{"formula": "EtSH adsorbed on bare monoclinic ZrO2(001)", "case": "coverage 0.93 per nm², intact", "xc": "r²SCAN+rVV10", "remark": "the surface is metastable, as it has a lower form; at best metastable, as a reacted form is lower in r2SCAN+rVV10", "shortest bond from adsorbate S to surface Zr [Å]": 2.77, "shortest hydrogen bond (S-H···O, from the adsorbate's H to the acceptor) [Å]": 1.99, "largest change in S-H bond length on adsorption [Å]": 0.022}